DFT results

formula, space group, theory, result
Ca2AgAu3Ge4, P-4m2, DFT-r2SCAN, per-atom electron population of the occupied Ag(4d) states 9.8; mean energy of the filled silver 4d states measured from the Fermi level -5.17 eV; per-atom electron population of the occupied Au(5d) states 9.6; mean energy of the filled gold 5d states measured from the Fermi level -5.26 eV; per-atom electron population of the occupied Ge(4s) states 1.7; mean energy of the filled germanium 4s states measured from the Fermi level -8.51 eV
CsNaHgF6, P312, DFT-r2SCAN, mean atoms-in-molecules (AIM) basin volume for Cs 37.5 Å³; mean atoms-in-molecules (AIM) basin volume for Na 8.3 Å³; mean atoms-in-molecules (AIM) basin volume for Hg 14.3 Å³; mean atoms-in-molecules (AIM) basin volume for F 17.9 Å³
Ir2B, Fdd2, DFT-r2SCAN, mean interband ε″ (800–2500 nm) 58
BaCuSbSe3, Pbam, DFT-HSE06, computed Eg^dir 1.60 eV; computed Eg (with SOC) 1.54 eV; computed direct band gap with SOC 1.54 eV
CaNi2O4, P-1, r²SCAN+U, shortest Ni–O distance 1.86 angstrom; shortest Ca–O distance 2.31 angstrom
Hf2NiRuSb2, I-42d, DFT-r2SCAN, per-atom electron population of the occupied Sb(5s) states 1.5; mean energy of the filled antimony 5s states measured from the valence band edge -10.30 eV; per-atom electron population of the occupied Sb(5p) states 3.6; mean energy of the filled antimony 5p states measured from the valence band edge -3.75 eV
Pt5In2S6, P21/c, DFT-r2SCAN, E_hull 93 meV atom⁻¹; cohesive energy of the solid 4.43 eV per atom; mass density 8.64 g/cm³; SOC-corrected formation energy -0.492 eV per atom
Ba3PaF10, Cmcm, DFT-HSE06, computed Eg^dir 3.25 eV